Computed values

InGaZnO4 in a low-density amorphous state at 5.24 g/cm³, O atom (bonded to 1 In and 3 Zn; to 1 In and 2 Zn without the defect; 3.33 Å from the defect) at an O vacancy holding two H (charge +2; as one H on metal and a hydroxyl; the missing O was bonded to 2 In and 2 Zn; nearest metals Zn at 1.9 Å, Zn at 2.0 Å, In at 2.3 Å, In at 2.7 Å and Ga at 3.5 Å) by r2SCAN (remark: not checked against measurements; a learned potential made the glass; without the cell's charged background, about 0.2 eV higher per unit of positive charge; with the core hole its sign may differ) -> initial-state O 1s core-level binding energy shift relative to the O average in the defect-free film 0.39 eV, initial-state O 1s core-level binding energy shift relative to the same atom in the defect-free structure 1.14 eV
amorphous In-Ga-O with In:Ga = 2:1, O atom (bonded to 2 In and 2 Ga; 3.66 Å from the defect) at an O vacancy holding one H (charge +1; as H on metal; the missing O was bonded to 3 In and 1 Ga; nearest metals In at 2.1 Å, Ga at 2.1 Å, In at 2.4 Å, In at 2.6 Å and In at 3.3 Å) by r2SCAN (remark: not checked against measurements; a learned potential made the glass; without the cell's charged background, about 0.2 eV higher per unit of positive charge; with the core hole its sign may differ) -> initial-state O 1s core-level binding energy shift relative to the O average in the defect-free film 0.17 eV, initial-state O 1s core-level binding energy shift relative to the same atom in the defect-free structure -0.24 eV
amorphous mixed oxide of indium, gallium and zinc in the atomic proportions 4:2:3, O atom (bonded to 2 In and 1 Zn; 2.77 Å from the defect) at an O vacancy holding one H (charge -1; as H on metal; the missing O was bonded to 2 In and 2 Zn; nearest metals Zn at 1.8 Å, Zn at 1.9 Å, In at 2.1 Å, In at 2.5 Å and Zn at 3.6 Å) by r2SCAN (remark: not checked against measurements; a learned potential made the glass; it may ionize in a larger cell; metals trap two of the electrons, and in HSE06 such forms are almost never as stable as charge +1; without the cell's charged background, about 0.2 eV higher per unit of positive charge; with the core hole its sign may differ) -> initial-state O 1s core-level binding energy shift relative to the O average in the defect-free film -0.16 eV, initial-state O 1s core-level binding energy shift relative to the same atom in the defect-free structure 0.28 eV
amorphous mixed oxide of indium, gallium and zinc in the atomic proportions 2:1:3, O atom (bonded to 1 Ga and 3 Zn; 2.81 Å from the defect) at an O vacancy (charge +2; the missing O was bonded to 1 In, 1 Ga and 2 Zn; nearest metals Zn at 1.8 Å, In at 2.1 Å, Zn at 2.5 Å, Ga at 2.7 Å and Zn at 3.1 Å) by r2SCAN (remark: not checked against measurements; a learned potential made the glass; includes a lasting rearrangement of the glass; without the cell's charged background, about 0.2 eV higher per unit of positive charge; with the core hole its sign may differ) -> initial-state O 1s core-level binding energy shift relative to the O average in the defect-free film -0.28 eV, initial-state O 1s core-level binding energy shift relative to the same atom in the defect-free structure -0.45 eV
amorphous In-Ga-Zn oxide (In:Ga:Zn = 1:1:4), O atom (bonded to 1 In, 1 Ga and 2 Zn; 3.23 Å from the defect) at an O vacancy holding one H (charge +1; as H on metal; the missing O was bonded to 1 In and 3 Zn; nearest metals Zn at 1.9 Å, Zn at 1.9 Å, Zn at 1.9 Å, In at 2.4 Å and Zn at 3.4 Å) by r2SCAN (remark: not checked against measurements; a learned potential made the glass; without the cell's charged background, about 0.2 eV higher per unit of positive charge; with the core hole its sign may differ) -> initial-state O 1s core-level binding energy shift relative to the O average in the defect-free film 0.08 eV, initial-state O 1s core-level binding energy shift relative to the same atom in the defect-free structure 0.25 eV
amorphous mixed oxide of indium, gallium and zinc in the atomic proportions 1:1:2, O atom (neighbours Zn at 1.94 Å (which has 4 O), Ga at 1.98 Å (4 O), In at 2.24 Å (5 O), In at 2.32 Å (6 O); 2.32 Å from the defect) at an O vacancy (charge +2; the missing O was bonded to 2 Ga and 1 Zn; nearest metals Ga at 2.1 Å, Zn at 2.4 Å, Zn at 3.1 Å, Ga at 3.2 Å and Zn at 3.5 Å) by r2SCAN (remark: not checked against measurements; a learned potential made the glass; without the cell's charged background, about 0.2 eV higher per unit of positive charge; with the core hole its sign may differ) -> initial-state O 1s core-level binding energy shift relative to the O average in the defect-free film 1.01 eV, initial-state O 1s core-level binding energy shift relative to the same atom in the defect-free structure 1.04 eV
amorphous Ga2O3, O atom (bonded to 3 Ga; 2.97 Å from the defect) at an O vacancy holding one H (charge -1; as H on metal; the missing O was bonded to 3 Ga; nearest metals Ga at 1.5 Å, Ga at 1.7 Å, Ga at 2.2 Å, Ga at 2.9 Å and Ga at 3.4 Å) by r2SCAN (remark: not checked against measurements; a learned potential made the glass; metals trap two of the electrons, and in HSE06 such forms are almost never as stable as charge +1; includes a lasting rearrangement of the glass; without the cell's charged background, about 0.2 eV higher per unit of positive charge; with the core hole its sign may differ) -> initial-state O 1s core-level binding energy shift relative to the O average in the defect-free film -0.14 eV, initial-state O 1s core-level binding energy shift relative to the same atom in the defect-free structure -0.06 eV
amorphous mixed oxide of indium, gallium and zinc in the atomic proportions 10:1:1, O atom (bonded to 3 In; 3.35 Å from the defect) at interstitial H (charge -1; as H on metal; nearest metals In at 1.7 Å, In at 2.2 Å, Zn at 2.3 Å, Zn at 3.4 Å and In at 3.5 Å) by r2SCAN (remark: not checked against measurements; a learned potential made the glass; usually not the lowest form at this charge; includes a lasting rearrangement of the glass; without the cell's charged background, about 0.2 eV higher per unit of positive charge; with the core hole its sign may differ) -> initial-state O 1s core-level binding energy shift relative to the O average in the defect-free film 0.10 eV, initial-state O 1s core-level binding energy shift relative to the same atom in the defect-free structure 0.08 eV
amorphous In-Ga oxide (In:Ga = 1:1), O atom (bonded to 2 In and 1 Ga; 3.30 Å from the defect) at an O vacancy (charge 0; the missing O was bonded to 1 In and 2 Ga; nearest metals Ga at 1.6 Å, In at 2.2 Å, Ga at 3.1 Å, Ga at 3.7 Å and In at 3.8 Å) by r2SCAN (remark: not checked against measurements; a learned potential made the glass; with the core hole its sign may differ) -> initial-state O 1s core-level binding energy shift relative to the O average in the defect-free film -0.46 eV, initial-state O 1s core-level binding energy shift relative to the same atom in the defect-free structure -0.26 eV
amorphous Ga-Zn-O with Ga:Zn = 1:2, O atom (bonded to 1 Ga and 3 Zn; 3.32 Å from the defect) at an O vacancy (charge +2; the missing O was bonded to 2 Ga and 2 Zn; nearest metals Ga at 2.1 Å, Zn at 2.4 Å, Zn at 2.8 Å, Ga at 3.0 Å and Zn at 3.4 Å) by r2SCAN (remark: not checked against measurements; a learned potential made the glass; includes a lasting rearrangement of the glass; without the cell's charged background, about 0.2 eV higher per unit of positive charge; with the core hole its sign may differ) -> initial-state O 1s core-level binding energy shift relative to the O average in the defect-free film 0.22 eV, initial-state O 1s core-level binding energy shift relative to the same atom in the defect-free structure -0.23 eV
Hf0.5Zr0.5O2/SiO2 (IL)/Si(001), model's only O atom bonded to two Hf and two Zr in the amorphous Hf0.5Zr0.5O2 in a stack by PBEsol on HSE06 geometries (remark: atoms' shifts narrowly missed their lab check; one small model of the interface; includes this model's interface dipole) -> initial-state O 1s binding-energy shift (relative to the mean line inside the amorphous SiO2 on the channel's upper face) 0.15 eV
a-In2O3, O atom (bonded to 3 In; 2.97 Å from the defect) at an O vacancy (charge +2; the missing O was bonded to 4 In; nearest metals In at 2.5 Å, In at 2.6 Å, In at 2.6 Å, In at 2.8 Å and In at 3.3 Å) by r2SCAN (remark: not checked against measurements; a learned potential made the glass; without the cell's charged background, about 0.2 eV higher per unit of positive charge; with the core hole its sign may differ) -> initial-state O 1s core-level binding energy shift relative to the O average in the defect-free film -0.27 eV, initial-state O 1s core-level binding energy shift relative to the same atom in the defect-free structure 0.13 eV
amorphous mixed oxide of indium, gallium and zinc in the atomic proportions 3:1:2, O atom (bonded to 1 In and 3 Zn; 3.76 Å from the defect) at an O vacancy holding two H (charge 0; as two H on metals; the missing O was bonded to 2 In and 1 Ga; nearest metals Ga at 1.8 Å, In at 2.1 Å, In at 2.4 Å, Ga at 3.4 Å and Zn at 3.5 Å) by r2SCAN (remark: not checked against measurements; a learned potential made the glass; with the core hole its sign may differ) -> initial-state O 1s core-level binding energy shift relative to the O average in the defect-free film 0.14 eV, initial-state O 1s core-level binding energy shift relative to the same atom in the defect-free structure -0.01 eV
amorphous In-Ga-O with In:Ga = 1:2, O atom (neighbours Ga at 1.97 Å (which has 5 O), In at 2.15 Å (5 O), Ga at 2.15 Å (6 O), In at 2.28 Å (6 O)), no defects, quench #1 by r2SCAN (remark: not checked against measurements; a learned potential made the glass) -> initial-state O 1s core-level binding energy shift relative to the O average in the defect-free film 0.12 eV
amorphous mixed oxide of indium, gallium and zinc in the atomic proportions 3:2:1, O atom (bonded to 2 In and 1 Ga; to 2 In, 1 Ga and 1 Zn without the defect; 2.67 Å from the defect) at an O vacancy (charge 0; the missing O was bonded to 2 In and 1 Zn; nearest metals In at 1.6 Å, In at 2.3 Å, Ga at 2.8 Å, Zn at 2.9 Å and Ga at 3.4 Å) by r2SCAN (remark: not checked against measurements; a learned potential made the glass; with the core hole its sign may differ) -> initial-state O 1s core-level binding energy shift relative to the O average in the defect-free film -0.28 eV, initial-state O 1s core-level binding energy shift relative to the same atom in the defect-free structure 0.10 eV
amorphous mixed oxide of indium, gallium and zinc in the atomic proportions 1:3:6, O atom (bonded to 2 Ga and 2 Zn; 2.86 Å from the defect) at an O vacancy holding one H (charge +1; as H on metal; the missing O was bonded to 1 In, 1 Ga and 1 Zn; nearest metals Ga at 2.0 Å, Zn at 2.3 Å, In at 2.7 Å, Zn at 3.3 Å and Zn at 3.5 Å) by r2SCAN (remark: not checked against measurements; a learned potential made the glass; includes a lasting rearrangement of the glass; without the cell's charged background, about 0.2 eV higher per unit of positive charge; with the core hole its sign may differ) -> initial-state O 1s core-level binding energy shift relative to the O average in the defect-free film 0.52 eV, initial-state O 1s core-level binding energy shift relative to the same atom in the defect-free structure 0.06 eV
amorphous In-Ga-Zn oxide (In:Ga:Zn = 2:1:1), O atom (bonded to 3 In and 1 Zn; 2.43 Å from the defect) at an O vacancy (charge +2; the missing O was bonded to 3 In and 1 Zn; nearest metals In at 2.2 Å, In at 2.6 Å, Zn at 2.7 Å, In at 2.7 Å and In at 3.3 Å) by r2SCAN (remark: not checked against measurements; a learned potential made the glass; includes a lasting rearrangement of the glass; without the cell's charged background, about 0.2 eV higher per unit of positive charge; with the core hole its sign may differ) -> initial-state O 1s core-level binding energy shift relative to the O average in the defect-free film 0.44 eV, initial-state O 1s core-level binding energy shift relative to the same atom in the defect-free structure 0.86 eV
amorphous mixed oxide of indium, gallium and zinc in the atomic proportions 2:1:2, O atom (bonded to 3 In and 1 Zn; 2.59 Å from the defect) at interstitial H (charge -1; as a hydroxyl; nearest metals Ga at 2.3 Å, In at 2.4 Å, Zn at 2.7 Å, In at 2.7 Å and Zn at 2.8 Å) by r2SCAN (remark: not checked against measurements; a learned potential made the glass; it may ionize in a larger cell; metals trap two of the electrons, and in HSE06 such forms are almost never as stable as charge +1; without the cell's charged background, about 0.2 eV higher per unit of positive charge; with the core hole its sign may differ) -> initial-state O 1s core-level binding energy shift relative to the O average in the defect-free film -0.08 eV, initial-state O 1s core-level binding energy shift relative to the same atom in the defect-free structure -0.14 eV
amorphous mixed oxide of indium, gallium and zinc in the atomic proportions 2:2:1, O atom (bonded to 3 In; 2.89 Å from the defect) at interstitial H (charge -1; as H on metal; nearest metals In at 1.8 Å, Ga at 1.9 Å, Zn at 3.3 Å, In at 3.4 Å and In at 3.4 Å) by r2SCAN (remark: not checked against measurements; a learned potential made the glass; usually not the lowest form at this charge; includes a lasting rearrangement of the glass; without the cell's charged background, about 0.2 eV higher per unit of positive charge; with the core hole its sign may differ) -> initial-state O 1s core-level binding energy shift relative to the O average in the defect-free film -0.39 eV, initial-state O 1s core-level binding energy shift relative to the same atom in the defect-free structure -0.12 eV
amorphous mixed oxide of indium, gallium and zinc in the atomic proportions 5:1:3, O atom (bonded to 3 In and 1 Ga; 3.95 Å from the defect) at interstitial H (charge -1; as a hydroxyl; nearest metals Ga at 2.4 Å, Ga at 2.6 Å, Zn at 2.6 Å, In at 2.7 Å and In at 2.8 Å) by r2SCAN (remark: not checked against measurements; a learned potential made the glass; it may ionize in a larger cell; metals trap two of the electrons, and in HSE06 such forms are almost never as stable as charge +1; includes a lasting rearrangement of the glass; without the cell's charged background, about 0.2 eV higher per unit of positive charge; with the core hole its sign may differ) -> initial-state O 1s core-level binding energy shift relative to the O average in the defect-free film 0.43 eV, initial-state O 1s core-level binding energy shift relative to the same atom in the defect-free structure 0.15 eV
amorphous mixed oxide of indium, gallium and zinc in the atomic proportions 3:1:1, O atom (bonded to 3 In and 1 Zn; 3.91 Å from the defect) at interstitial H (charge -1; as H on metal; nearest metals In at 1.9 Å, In at 1.9 Å, Ga at 2.7 Å, Zn at 3.0 Å and Zn at 3.0 Å) by r2SCAN (remark: not checked against measurements; a learned potential made the glass; usually not the lowest form at this charge; includes a lasting rearrangement of the glass; without the cell's charged background, about 0.2 eV higher per unit of positive charge; with the core hole its sign may differ) -> initial-state O 1s core-level binding energy shift relative to the O average in the defect-free film 0.17 eV, initial-state O 1s core-level binding energy shift relative to the same atom in the defect-free structure -0.06 eV